First-principles data

NpMnLi₂Cl₈ in P2/m, No. 10 / r2SCAN+U+rVV10 / energy above the ground-state hull 31 meV/atom / D_calc 3.50 g/cm^3 / heat of formation with spin-orbit effects included -1.946 eV per atom
Rb3MnIn3Br8 in R-3m / r2SCAN+U+rVV10 / nearest-neighbour bond length d(Mn–Br) 2.74 angstrom / nearest-neighbour bond length d(In–Br) 3.27 angstrom / nearest-neighbour bond length d(Rb–Br) 3.35 angstrom